* Sn2Ge2SSe3 in Pm, at 1 GPa: rev-vdW-DF2 theoretical E_g 0.4 eV
* Sr2MnCoO6 in Fm-3m, #225: DFT (PBE) volume 11 Å³/atom
* Ca2ScBiO6 in P4/mmm, #123: DFT (PBE) volume 14 Å³/atom
* In2SeS in Pm, -1% uniaxial strain along [100]: PBE+D3(BJ) volume 28 Å³/atom